Crystal & Space group & Functional & Formation energy [eV per atom] \\
\hline
Zr2NiPd & Amm2 & r²SCAN & -0.5 \\
Y2Mg2Cu & Ibam & r²SCAN & -0.1 \\
Sc4Zr2N3S3 & C2/c & r²SCAN & -2.0 \\
Rb2CdZn2Se4 & C2/m & r2SCAN+rVV10 & -1.0 \\
Cs5ClF4 & C2/m & r2SCAN+rVV10 & -2.8 \\
C8H16B2CaN4 & Ccce & r2SCAN+rVV10 & -0.1 \\
TlCuZn2Br6 & C2/c & r2SCAN+rVV10 & -0.8 \\
TaFeZn & R-3m & r²SCAN & -0.1 \\
ZnGaAl2 & P63/mmc & r²SCAN & 0.1 \\
Sr2EuNbO6 & P2_1/c & r²SCAN & -3.2 \\
Sc2MgPd4Al & P4/mmm & r²SCAN & -0.9 \\
RhPtIn & P6_3/mmc & r²SCAN & -0.3 \\